Computed values

Calculations on Na2SnCd2Te4 (space group C2/m) with DFT (r2SCAN) yield an average distance from the Na site to its 14 nearest neighbors of 3.855 Å.